Simulation summary

Compound & Space group & System & Theory & Remark & Formation energy with Fermi level in mid gap [eV] & Most stable charge with Fermi level in mid gap [e] & Formation energy with Fermi level at valence band top (charge +1) [eV] \\
\hline
anatase TiO2 & I41/amd & Nb on Ti's site, with the pure elements as reservoirs & HSE06 & a hybrid suits this metal reservoir poorly; not checked against measurements & -0.31 & 1 & -2.15 \\